Simulation summary

Compound, Symmetry, System, Theory, Remark, Surface energy relative to the bulk and H2 molecules [J/m²]
diamond cubic Si, Fd-3m, "(111) surface, 15.7 Å film, hydrogen-capped", LDA, -, 0.015
zinc-blende SiGe, F-43m, "(110) surface, 7.8 Å film, hydrogen-capped", PBE, doubtful: it includes the strain energy of another functional's geometry, 0.227
tin germanide (SnGe), P6_3mc, "(11-20) face, film thickness: 8.6 Å, termination: H", PET-OMat-S (machine-learned potential), -, 0.344
hexagonal-diamond Ge, -, "(11-20) face, film thickness: 10.0 Å, termination: H", LDA, doubtful: it includes the strain energy of another functional's geometry, 0.314
C, Fd-3m, "(110) face, film thickness: 15.1 Å, termination: H", PBEsol, -, -0.797
3C-SiC, F-43m, "(110) surface, 9.2 Å film, hydrogen-capped", PBE, doubtful: it includes the strain energy of another functional's geometry, -0.163
tin silicide (SnSi3), R3m, "(11-20) face, film thickness: 6.1 Å, termination: H", r2SCAN, -, 0.124
Si2GeSn, P3m1, "(11-20) face, film thickness: 4.1 Å, termination: H", PBEsol, doubtful: it includes the strain energy of another functional's geometry, 0.224